| crystal | symmetry | system | functional | result |
|---|---|---|---|---|
| trigonal Mg₆S₃Te₂Se | P31m | (101̄0) surface, d_slab = 19.2 Å | DFT (LDA) | theoretical minimum direct band gap 2.037 eV |
| monoclinic PtMoS₃Se | Pm | ultrathin sheet, 3 monolayers | r2SCAN+rVV10 | electron affinity (EA) 5.61 eV |